First-principles data

Ge$_{3}$Sn$_{2}$C$_{3}$ (P3m1), +3.6% uniaxial strain along [0001], other dimensions held; rev-vdW-DF2; average nearest-neighbour interatomic distance 2.071 Å; min. Sn–1NN distance 2.224 Å; longest Sn bond length in the first coordination shell 3.003 Å
RuCr$_{2}$MoN$_{4}$ (Pmm2), on the lattice of NbCr2MoN4; DFT (PBEsol); average nearest-neighbour interatomic distance 2.013 Å; mean Ru-site bond distance (CN = 6) 2.220 Å
Fe$_{3}$Ag$_{3}$Ga$_{2}$ (Pmmm), +1.12% shear strain between [010] and [001]; DFT (PBE); average nearest-neighbour interatomic distance 2.658 Å; min. Ga–1NN distance 2.598 Å; longest Ga bond length in the first coordination shell 2.930 Å
HfTaN2 (P-6m2), on the lattice of HfWN2; DFT (PBE); average nearest-neighbour interatomic distance 2.234 Å; mean Ta-site bond distance (CN = 6) 2.216 Å
GeSSe, nanosheet; DFT (PBE); average nearest-neighbour interatomic distance 2.494 Å; thickness d from the bottommost to the topmost atom 2.913 Å; cell parameter a 3.538 Å; mean Ge-site bond distance (CN = 6) 2.509 Å
Ga4PAs3 (Amm2), +3% biaxial strain in the (001) plane, other dimensions held; r2SCAN meta-GGA; average nearest-neighbour interatomic distance 2.457 Å; min. P–1NN distance 2.431 Å; longest P bond length in the first coordination shell 2.453 Å
Mo$_{2}$CoNi (Pmmm), on the lattice of Fe2CoNi; DFT (PBEsol); average nearest-neighbour interatomic distance 2.467 Å; mean Mo-site bond distance (CN = 12) 2.477 Å
Bi2S3, sheet; DFT (PBE); average nearest-neighbour interatomic distance 2.796 Å; thickness d from the bottommost to the topmost atom 6.640 Å; cell parameter a 4.049 Å; average distance from the S site to its first coordination shell 2.873 Å